Simulation summary

DFT (PBEsol) predicts that face-centered cubic gold has a bulk elastic modulus of 174 GPa. In experiments on it, the bulk modulus is 173.2 GPa (298 K, isothermal).
EAM (force field) gives MoWTa$_{3}$ in C2/m a bulk elastic modulus of 221 GPa.
MACE-MPA-0 (machine-learned potential) predicts that VNb$_{4}$C$_{5}$ in C2/m has a bulk elastic modulus of 314 GPa.
N12 gives In$_{3}$AgSb$_{2}$Te$_{2}$ in P$\bar{4}$m2 a bulk elastic modulus of 40 GPa.
MACE-MPA-0+D3(BJ) (machine-learned potential) predicts that In₄AlGaTe₂Se₄ in Cm has a bulk elastic modulus of 28 GPa.
DFT (PBEsol) gives Ta8Ni in I4/mmm a bulk elastic modulus of 209 GPa.
MEAM (force field) predicts that Cu$_{9}$Ag in P4/mmm has a bulk elastic modulus of 141 GPa.
MACE-MPA-0 (machine-learned potential) gives Ga$_{3}$InMgBa in P3m1 a bulk elastic modulus of 33 GPa.
DFT (PBEsol) gives gamma-Ge3N4 in Fd-3m a bulk elastic modulus of 235 GPa. Measurements on Ge3N4 (Fd-3m) find a bulk modulus of 295 GPa (γ, spinel, equation of state).
DFT (PBEsol) gives CuGe$_{3}$As$_{4}$ in Pmn2$_{1}$ a bulk elastic modulus of 66 GPa.
PET-OMat-S (machine-learned potential) gives Ti4RuCoCu2 in P4mm a bulk elastic modulus of 146 GPa.
MACE-MPA-0 (machine-learned potential) predicts that PbMn$_{4}$Sc$_{4}$Si$_{3}$ in I4mm has a bulk elastic modulus of 85 GPa.
PET-OMat-S (machine-learned potential) gives CdPb$_{2}$SeTe$_{2}$ in C2/m a bulk elastic modulus of 29 GPa.
r2SCAN meta-GGA gives Pt$_{4}$La in I4/mmm a bulk elastic modulus of 159 GPa.
MACE-MPA-0 (machine-learned potential) predicts that Ti$_{2}$ZrN$_{3}$ in P$\bar{6}$2c has a bulk elastic modulus of 243 GPa.
MACE-MPA-0 (machine-learned potential) predicts that Ni$_{5}$PdTe$_{3}$Se$_{5}$ in Cm has a bulk elastic modulus of 86 GPa.
DFT (PBEsol) gives In$_{2}$Au$_{3}$Pd$_{3}$Ni in Cm a bulk elastic modulus of 165 GPa.
DFT (PBEsol) gives AgAuTiMg in F$\bar{4}$3m a bulk elastic modulus of 118 GPa.
DFT (PBEsol) gives Nb$_{2}$AlTiC$_{4}$ in C2/m a bulk elastic modulus of 274 GPa.
SevenNet-l3i5 (machine-learned potential) gives LuHOS in P2$_{1}$/m a bulk elastic modulus of 68 GPa.
DFT (PBEsol) predicts that Pt$_{6}$Rh$_{2}$CoSc$_{3}$ in C2/m has a bulk elastic modulus of 212 GPa.
DFT (PBEsol) predicts that Ba$_{2}$Li$_{4}$AsP$_{3}$ in Amm2 has a bulk elastic modulus of 46 GPa.
DFT (PBEsol) gives Y$_{2}$Se$_{3}$ (yttrium(III) selenide) in R$\bar{3}$c a bulk elastic modulus of 64 GPa.
r2SCAN meta-GGA gives Pd$_{3}$Rh$_{3}$Sc$_{5}$Y in Imm2 a bulk elastic modulus of 127 GPa.
MACE-MPA-0 (machine-learned potential) predicts that SnGa$_{2}$Co$_{2}$ in P$\bar{3}$m1 has a bulk elastic modulus of 115 GPa.
MACE-MPA-0 (machine-learned potential) predicts that Ti4Ru2Fe4Ir2Zn3Ga in Fmm2 has a bulk elastic modulus of 178 GPa.
DFT (PBEsol) predicts that MoV$_{8}$ in I4/mmm has a bulk elastic modulus of 206 GPa.
SevenNet-l3i5 (machine-learned potential) gives BeLi$_{2}$Si in Imm2 a bulk elastic modulus of 62 GPa.
PET-OMat-S (machine-learned potential) gives Ga$_{4}$AlSb$_{3}$Se$_{3}$ in Pmm2 a bulk elastic modulus of 32 GPa.
DFT (PBEsol) predicts that HfTa$_{4}$C$_{5}$ (tetratantalum hafnium pentacarbide) in I4/m has a bulk elastic modulus of 326 GPa.
DFT (PBEsol) gives RuFeMn$_{8}$Ti$_{10}$ in I4/mmm a bulk elastic modulus of 161 GPa.
DFT (PBEsol) gives Sn$_{4}$Au$_{5}$Cu in I4 a bulk elastic modulus of 100 GPa.